{"formula": "Ru2Ni", "sg": "P-3m1", "xc": "PET-OMat-S (machine-learned potential)", "Hill shear modulus [GPa]": 127.3, "Young's modulus (Voigt–Reuss–Hill average) [GPa]": 325.9, "C11 [GPa]": 461.8, "C12 [GPa]": 176.3, "C13 [GPa]": 119.8, "C33 [GPa]": 469.2}
{"formula": "zinc-blende SnC", "sg": "F-43m", "xc": "WC", "Hill shear modulus [GPa]": 83.60, "Young's modulus (Voigt–Reuss–Hill average) [GPa]": 204.3, "C11 [GPa]": 196.2, "C12 [GPa]": 85.35, "C44 [GPa]": 110.2}
{"formula": "Ga3AlN3Sb", "sg": "P3m1", "xc": "MACE-MPA-0 (machine-learned potential)", "remark": "doubtful: it relaxed to a cell whose proportions differ from the given one's by over 8%", "Hill shear modulus [GPa]": 38.81, "Young's modulus (Voigt–Reuss–Hill average) [GPa]": 102.5, "C11 [GPa]": 162.9, "C12 [GPa]": 56.70, "C13 [GPa]": 68.69, "C33 [GPa]": 147.4}
{"formula": "Ba4Zr3SnO12", "sg": "P4/mmm", "xc": "DFT-PBEsol", "Hill shear modulus [GPa]": 97.33, "Young's modulus (Voigt–Reuss–Hill average) [GPa]": 242.8, "C11 [GPa]": 312.4, "C12 [GPa]": 82.51, "C13 [GPa]": 84.07}